First-principles data

| Crystal | Symmetry | System | Theory | Result |
|---|---|---|---|---|
| Zn4Cd6SeSTe8 | P1 | - | r2SCAN | hole eff. mass (directional harmonic avg.) 0.233 m₀ |
| TiTaNiSi5 | P4/mmm | - | r2SCAN | ρ 6.571 g/cc; mean nearest-neighbor separation 2.592 Å; unit-cell parameter a 3.665 Å; unit-cell parameter c 8.050 Å; Si-site bond length averaged over the 12 nearest neighbours 2.694 Å |
| Cs₃NiO₂ | P4₂/mnm | - | rSCAN | mean density of states in a window of roughly ±0.4 eV centred on E_F 0.464 states/eV per atom; electron spin polarization in an energy window around E_F -99.93 %; largest local spin magnetic moment μ_spin 0.792 μB |
| Mn₂RuAuSb₂ | P4̄m2 | under uniaxial strain of +1% in the [110] direction | PBEsol | net spin moment 1.18 μB/atom |